Calculated properties

At the DFT-r2SCAN level, Mg on In's site next to N on O's site in bixbyite In2O3 [Ia-3] (charge +1, C1 symmetry, local vibrational mode: the 2nd highest of 2, in a phonon gap) (remark: its lab check passed, but had no case like this; may lie within the host's longitudinal optical band) shows a vibrational frequency in the harmonic approximation of 269 cm⁻¹ and a harmonic mode frequency ω (defect Mg as ²⁶Mg instead of ²⁴Mg) of 267 cm⁻¹.

According to rev-vdW-DF2, the transition state for diffusion of Si into the Al-terminated γ-TiAl(110) surface (indices of the four-atom cell, 1.5 Si atoms/nm², between its most stable site on the surface and that up to 2.15 Å deep) (remark: a whole plane shifted sideways, so it may depend on the slab's size; the saddle leads to a state with a displaced host atom) has a largest shift in a host atom's position of 1.06 Å and a host-lattice strain energy of 2.83 eV.

According to TASK, Zn on Al's site near the interface of amorphous Al2O3 on amorphous In3GaZn2O8 (5.2 Å into the amorphous Al2O3 from interface 1, at a site bonded to 5 O) (remark: one site in one model; the glass itself may hold the carrier; the same calculation in HSE06 missed its lab check) has a 0/-1 trap level above the valence band edge of amorphous In$_3$GaZn$_2$O$_8$ of 0.07 eV.

At the r2SCAN on HSE06 geometries level, sodium in an interstitial position complexed with sulfur on the oxygen site in alpha-quartz SiO$_2$ [P3$_2$21, no. 154] (charge 0, spin 1/2, about C1 symmetry, nucleus: O with 2 Si at 1.59 to 1.70 Å and 1 Na at 2.17 Å, 1.7 Å from the atom with the most spin) (remark: in a test radical the isotropic part was over 25% off the all-electron value) shows an a$_{iso}$(¹⁷O) of -30.8 MHz and an axial component of the ¹⁷O hyperfine tensor, (A∥ − A$_{iso}$)/2 of -2.21 MHz.

At the DFT-r2SCAN level, Cr on Ge's site in rutile GeO2 [P42/mnm] (net spin 1 μB at charge +1 and 2 μB at charge 0) (remark: one charge would lose its carrier to a band; from an extrapolated curve; such barriers missed their lab check, and real ones can be far lower) shows a ΔE$_b$ for e⁻ capture (Marcus), initial charge state +1 of 1.26 eV, a classical activation energy for hole capture at charge 0, from the CC diagram of 0.17 eV and a nonradiative hole capture barrier in the Marcus approximation, charge state 0 before capture of 0.17 eV.

According to DFT-HSE06, zinc on the gallium site complexed with hafnium on the gallium site in monoclinic Ga$_2$O$_3$ (charge +1, spin 1/2, on the Ga site with 4 O at a mean 1.84 Å and the Ga site with 6 O at a mean 2.00 Å, about C1 symmetry, nucleus: Ga with 4 O at 1.82 to 1.87 Å, 3.19 Å from the atom with the most spin) (remark: the isotropic part lacks core polarization) has a ⁶⁹Ga isotropic hyperfine coupling of -28.8 MHz and a ⁶⁹Ga anisotropic hyperfine parameter b (A∥ = a + 2b) of 0.60 MHz.

At the RPBE level, Y diffusion along the Σ11 symmetric tilt grain boundary of fcc Ir with boundary plane (113) and tilt axis [1-10] (remark: the same calculation in r2SCAN missed its lab check) shows a migration energy of the Y–vacancy pair on Ir sites along [1-10] of 3.28 eV and a migration energy of the Y–vacancy pair on Ir sites along [33-2] of 3.88 eV.

According to rev-vdW-DF2, the band of the antisymmetric N-C stretch of CH3 bonded to N (mixed with the rock of CH3 bonded to N; the higher in wavenumber of 2 such; one mode per cell) at the reacting site before the step SiMe3* → SiMe2* + Me* (earlier: SiMe3(NMe2) dissociates at its bond to NMe2) on adsorbate-free Al(111) (1.1 nm² surface cell) (remark: such values missed their lab check in r2SCAN+rVV10) has a vibrational frequency in the harmonic approximation of 1087 cm⁻¹.